First-principles data

Formula, System, Theory, Remark, "ΔEB(O 1s, initial state) with respect to the pristine-film O average [eV]", Initial-state ΔBE(O 1s) vs. the same atom without the defect [eV]
amorphous indium gallium oxide with an atomic In:Ga ratio of 2:1, "O atom (bonded to 3 In; to 2 In and 1 Ga without the defect; 3.82 Å from the defect) at an O vacancy holding one H (charge -1; as H on metal; the missing O was bonded to 2 In and 2 Ga; nearest metals In at 1.6 Å, In at 2.0 Å, Ga at 2.2 Å, Ga at 3.0 Å and Ga at 3.3 Å)", r²SCAN, "not checked against measurements; a learned potential made the glass; it may ionize in a larger cell; metals trap two of the electrons, and in HSE06 such forms are almost never as stable as charge +1; includes a lasting rearrangement of the glass; without the cell's charged background, about 0.2 eV higher per unit of positive charge; with the core hole its sign may differ", -0.32, 0.23
amorphous indium gallium oxide with an atomic In:Ga ratio of 1:5, "O atom (bonded to 1 In and 2 Ga; 1.79 Å from the defect) at interstitial H (charge -1; as a hydroxyl; nearest metals Ga at 2.4 Å, In at 2.6 Å, Ga at 2.7 Å, Ga at 2.9 Å and Ga at 2.9 Å)", r²SCAN, "not checked against measurements; a learned potential made the glass; metals trap two of the electrons, and in HSE06 such forms are almost never as stable as charge +1; without the cell's charged background, about 0.2 eV higher per unit of positive charge; with the core hole its sign may differ", -0.27, 0.14
amorphous gallium zinc oxide with an atomic Ga:Zn ratio of 1:2, "O atom (neighbours Ga at 1.83 Å (which has 5 O), Zn at 1.86 Å (4 O), Zn at 2.01 Å (4 O); 2.68 Å from the defect) at an O vacancy holding one H (charge -1; as H on metal; the missing O was bonded to 4 Zn; nearest metals Zn at 1.7 Å, Zn at 2.0 Å, Zn at 2.3 Å, Zn at 2.7 Å and Zn at 3.3 Å)", r²SCAN, "not checked against measurements; a learned potential made the glass; it may ionize in a larger cell; metals trap two of the electrons, and in HSE06 such forms are almost never as stable as charge +1; includes a lasting rearrangement of the glass; without the cell's charged background, about 0.2 eV higher per unit of positive charge; with the core hole its sign may differ", -0.21, -0.65
amorphous indium gallium oxide with an atomic In:Ga ratio of 3:1, "O atom (bonded to 2 In and 2 Ga; 3.38 Å from the defect) at an O vacancy (charge +2; the missing O was bonded to 2 In and 1 Ga; nearest metals In at 2.3 Å, Ga at 2.3 Å, In at 2.4 Å, Ga at 3.2 Å and In at 3.4 Å)", r²SCAN, "not checked against measurements; a learned potential made the glass; includes a lasting rearrangement of the glass; without the cell's charged background, about 0.2 eV higher per unit of positive charge; with the core hole its sign may differ", 0.69, 0.18
amorphous indium zinc oxide with an atomic In:Zn ratio of 1:3, "O atom (bonded to 1 In and 3 Zn; 3.23 Å from the defect) at an O vacancy (charge 0; the missing O was bonded to 2 In and 1 Zn; nearest metals In at 2.0 Å, In at 2.1 Å, Zn at 2.6 Å, Zn at 2.8 Å and Zn at 3.4 Å)", r²SCAN, not checked against measurements; a learned potential made the glass; it may ionize in a larger cell; with the core hole its sign may differ, 0.12, -0.08
amorphous indium zinc oxide with an atomic In:Zn ratio of 2:1, "O atom (bonded to 2 In and 2 Zn; 2.60 Å from the defect) at two interstitial H from a split H2 (charge 0; as one H on metal and a hydroxyl; the metals nearest to either H are Zn at 1.8 Å, In at 2.0 Å, Zn at 2.5 Å, In at 2.6 Å and In at 2.6 Å)", r²SCAN, not checked against measurements; a learned potential made the glass; with the core hole its sign may differ, -0.21, -0.27
amorphous gallium zinc oxide with an atomic Ga:Zn ratio of 1:5, "O atom (bonded to 2 Ga and 2 Zn; to 1 Ga and 2 Zn without the defect; 2.68 Å from the defect) at an O vacancy holding two H (charge 0; as two H on metals; the missing O was bonded to 4 Zn; nearest metals Zn at 2.0 Å, Zn at 2.1 Å, Zn at 2.4 Å, Zn at 2.8 Å and Zn at 2.9 Å)", r²SCAN, not checked against measurements; a learned potential made the glass; includes a lasting rearrangement of the glass; with the core hole its sign may differ, 0.27, 0.52
amorphous In-Ga-Zn oxide (In:Ga:Zn = 1:4:1), "O atom (neighbours Ga at 1.90 Å (which has 4 O), Zn at 1.92 Å (4 O), Ga at 1.95 Å (5 O), Zn at 2.40 Å (4 O); 2.44 Å from the defect) at interstitial H (charge -1; as H on metal; nearest metals Ga at 1.7 Å, Zn at 1.9 Å, Zn at 2.6 Å, Ga at 3.1 Å and Ga at 3.3 Å)", r²SCAN, "not checked against measurements; a learned potential made the glass; usually not the lowest form at this charge; without the cell's charged background, about 0.2 eV higher per unit of positive charge; with the core hole its sign may differ", -0.41, -0.78
amorphous In-Ga-Zn oxide (In:Ga:Zn = 3:1:2), "O atom (bonded to 1 In and 2 Ga; 3.64 Å from the defect) at interstitial H (charge -1; as H on metal; nearest metals Zn at 1.6 Å, Zn at 1.8 Å, Zn at 3.0 Å, Zn at 3.6 Å and Ga at 3.7 Å)", r²SCAN, "not checked against measurements; a learned potential made the glass; usually not the lowest form at this charge; includes a lasting rearrangement of the glass; without the cell's charged background, about 0.2 eV higher per unit of positive charge; with the core hole its sign may differ", 0.23, 0.11
a-In–Ga–Zn–O with cation ratio In:Ga:Zn = 5:1:3, "O atom (neighbours Zn at 1.92 Å (which has 3 O), In at 2.08 Å (5 O), In at 2.15 Å (5 O), In at 2.57 Å (5 O); 2.55 Å from the defect) at an O vacancy holding one H (charge -1; as H on metal; the missing O was bonded to 4 In; nearest metals In at 1.7 Å, In at 1.8 Å, In at 2.2 Å, In at 2.4 Å and Zn at 3.2 Å)", r²SCAN, "not checked against measurements; a learned potential made the glass; it may ionize in a larger cell; metals trap two of the electrons, and in HSE06 such forms are almost never as stable as charge +1; without the cell's charged background, about 0.2 eV higher per unit of positive charge; with the core hole its sign may differ", -0.62, -0.36
Ga2O3 in the amorphous phase, "O atom (of a hydroxyl; neighbours Ga at 1.86 Å (which has 4 O), Ga at 1.91 Å (5 O); H at 0.991 Å; 0.99 Å from the defect) at interstitial H (charge -1; as a hydroxyl; nearest metals Ga at 2.5 Å, Ga at 2.5 Å, Ga at 2.7 Å, Ga at 3.2 Å and Ga at 3.2 Å)", r²SCAN, "not checked against measurements; a learned potential made the glass; metals trap two of the electrons; without the cell's charged background, about 0.2 eV higher per unit of positive charge; with the core hole its sign may differ", 0.04, -0.42
amorphous gallium zinc oxide with an atomic Ga:Zn ratio of 5:1, "O atom (bonded to 3 Ga; 2.60 Å from the defect) at an O vacancy (charge +2; the missing O was bonded to 3 Ga and 1 Zn; nearest metals Zn at 2.3 Å, Ga at 2.4 Å, Ga at 2.5 Å, Ga at 2.6 Å and Ga at 3.2 Å)", r²SCAN, "not checked against measurements; a learned potential made the glass; includes a lasting rearrangement of the glass; without the cell's charged background, about 0.2 eV higher per unit of positive charge; with the core hole its sign may differ", 0.67, 0.18
amorphous indium gallium oxide with an atomic In:Ga ratio of 1:2, "O atom (bonded to 3 Ga; 3.68 Å from the defect) at an O vacancy (charge +2; the missing O was bonded to 3 Ga; nearest metals Ga at 1.9 Å, Ga at 2.2 Å, Ga at 2.6 Å, In at 2.8 Å and Ga at 3.1 Å)", r²SCAN, "not checked against measurements; a learned potential made the glass; includes a lasting rearrangement of the glass; without the cell's charged background, about 0.2 eV higher per unit of positive charge; with the core hole its sign may differ", 0.01, 0.17
a-In–Ga–Zn–O with cation ratio In:Ga:Zn = 3:2:1, "O atom (bonded to 3 In and 1 Zn; 2.83 Å from the defect) at interstitial H (charge -1; as a hydroxyl; nearest metals Ga at 2.3 Å, In at 2.5 Å, Ga at 2.5 Å, In at 2.6 Å and In at 2.9 Å)", r²SCAN, "not checked against measurements; a learned potential made the glass; metals trap two of the electrons, and in HSE06 such forms are almost never as stable as charge +1; includes a lasting rearrangement of the glass; without the cell's charged background, about 0.2 eV higher per unit of positive charge; with the core hole its sign may differ", 0.32, 0.07
amorphous indium gallium oxide with an atomic In:Ga ratio of 1:1, "O atom (bonded to 2 In and 1 Ga; 2.60 Å from the defect) at an O vacancy holding two H (charge 0; as two H on metals; the missing O was bonded to 3 In and 1 Ga; nearest metals In at 1.9 Å, In at 2.1 Å, Ga at 2.4 Å, In at 2.5 Å and In at 3.9 Å)", r²SCAN, not checked against measurements; a learned potential made the glass; with the core hole its sign may differ, -0.14, -0.25
InGaZnO4 in the amorphous phase, "O atom (bonded to 1 In, 1 Ga and 1 Zn; 2.78 Å from the defect) at an O vacancy with one H 3.4 Å away (charge -1; as H on metal; the missing O was bonded to 3 In and 1 Ga; the metals nearest to the vacant site are Ga at 1.5 Å, Zn at 1.9 Å, Ga at 2.2 Å, Zn at 3.2 Å and Ga at 3.3 Å)", r²SCAN, "not checked against measurements; a learned potential made the glass; metals trap two of the electrons, and in HSE06 such forms are almost never as stable as charge +1; without the cell's charged background, about 0.2 eV higher per unit of positive charge; with the core hole its sign may differ", -0.45, -0.12
amorphous Ga-Zn oxide (Ga:Zn = 1:1), "O atom (bonded to 3 Ga; 3.91 Å from the defect) at an O vacancy (charge +2; the missing O was bonded to 1 Ga and 3 Zn; nearest metals Ga at 2.2 Å, Zn at 2.7 Å, Zn at 2.8 Å, Zn at 2.8 Å and Zn at 3.1 Å)", r²SCAN, "not checked against measurements; a learned potential made the glass; includes a lasting rearrangement of the glass; without the cell's charged background, about 0.2 eV higher per unit of positive charge; with the core hole its sign may differ", 0.58, 0.31
a-In–Ga–Zn–O with cation ratio In:Ga:Zn = 1:3:6, "O atom (bonded to 1 Ga and 2 Zn; 3.07 Å from the defect) at interstitial H (charge -1; as H on metal; nearest metals Zn at 1.6 Å, Zn at 1.7 Å, Zn at 2.8 Å, Zn at 2.8 Å and Ga at 2.9 Å)", r²SCAN, "not checked against measurements; a learned potential made the glass; usually not the lowest form at this charge; includes a lasting rearrangement of the glass; without the cell's charged background, about 0.2 eV higher per unit of positive charge; with the core hole its sign may differ", -0.21, -0.01
amorphous indium zinc oxide with an atomic In:Zn ratio of 5:1, "O atom (bonded to 3 In and 1 Zn; 3.33 Å from the defect) at an O vacancy holding two H (charge 0; as two H on metals; the missing O was bonded to 3 In; nearest metals In at 1.8 Å, In at 2.2 Å, In at 2.3 Å, In at 3.1 Å and In at 3.3 Å)", r²SCAN, not checked against measurements; a learned potential made the glass; includes a lasting rearrangement of the glass; with the core hole its sign may differ, 0.46, -0.08
a-In–Ga–Zn–O with cation ratio In:Ga:Zn = 5:1:6, "O atom (bonded to 3 In and 1 Zn; 2.68 Å from the defect) at interstitial H (charge -1; as H on metal; nearest metals In at 1.9 Å, In at 2.1 Å, Zn at 2.7 Å, Zn at 2.9 Å and In at 3.1 Å)", r²SCAN, "not checked against measurements; a learned potential made the glass; usually not the lowest form at this charge; without the cell's charged background, about 0.2 eV higher per unit of positive charge; with the core hole its sign may differ", 0.49, 0.52
a-In–Ga–Zn–O with cation ratio In:Ga:Zn = 1:2:1, "O atom (bonded to 1 In, 1 Ga and 1 Zn; 2.70 Å from the defect) at an O vacancy (charge +2; the missing O was bonded to 1 In and 2 Ga; nearest metals In at 2.4 Å, Ga at 2.4 Å, Zn at 2.7 Å, Zn at 2.8 Å and Zn at 3.0 Å)", r²SCAN, "not checked against measurements; a learned potential made the glass; without the cell's charged background, about 0.2 eV higher per unit of positive charge; with the core hole its sign may differ", -0.06, -0.04
amorphous In-Ga-Zn oxide (In:Ga:Zn = 2:1:3), "O atom (bonded to 2 In and 2 Zn; 3.27 Å from the defect) at an O vacancy holding two H (charge 0; as two H on metals; the missing O was bonded to 1 Ga and 3 Zn; nearest metals Zn at 1.9 Å, Zn at 2.0 Å, Zn at 2.5 Å, Ga at 3.2 Å and Zn at 3.3 Å)", r²SCAN, not checked against measurements; a learned potential made the glass; with the core hole its sign may differ, 0.37, 0.28
a-In–Ga–Zn–O with cation ratio In:Ga:Zn = 2:1:2, "O atom (bonded to 1 In, 1 Ga and 1 Zn; 3.23 Å from the defect) at interstitial H (charge +1; as a hydroxyl; nearest metals Ga at 2.5 Å, Ga at 2.5 Å, Zn at 2.6 Å, In at 2.7 Å and In at 2.7 Å)", r²SCAN, "not checked against measurements; a learned potential made the glass; includes a lasting rearrangement of the glass; without the cell's charged background, about 0.2 eV higher per unit of positive charge; with the core hole its sign may differ", -0.30, -0.03
amorphous In-Ga-Zn oxide (In:Ga:Zn = 4:1:1), "O atom (bonded to 3 In; 3.13 Å from the defect) at an O vacancy (charge +2; the missing O was bonded to 2 In and 1 Ga; nearest metals In at 2.3 Å, Ga at 2.6 Å, In at 2.8 Å, Zn at 3.0 Å and In at 3.8 Å)", r²SCAN, "not checked against measurements; a learned potential made the glass; without the cell's charged background, about 0.2 eV higher per unit of positive charge; with the core hole its sign may differ", -0.30, 0.21